Computed values

compound & system & functional & remark & lost infrared intensity, normalised to one cell and quoted for a single line of matching height [km/mol] \\
\hline
(2×1)-reconstructed Si(100) surface with each dimer atom capped by a single H & loss peak (mostly the Si-H stretch of SiH bonded to three Si) in the infrared difference spectrum (after less before, reacting groups only, field normal to the surface, 20 cm-1 line width) of the step Si-H* + BCl3 → Si-BCl2* + HCl, in-plane cell area of 1.2 nm² & r2SCAN+rVV10 & not checked against measurements; this method's intensities are noisy on Si and Ge, and weak ones by twofold or more; the product may have lower forms & 17 \\